| Compound | Space group | Theory | avg. NN distance at the I site (16 neighbors) [Å] |
|---|---|---|---|
| monoclinic Ba2N6IBr | Pm, monoclinic | HSE06 | 3.664 |